First-principles data

Co4NiPt3B4 (space group Amm2)
functional: PBEsol
mean distance from Pt to its 15 nearest neighbours: 2.594 Å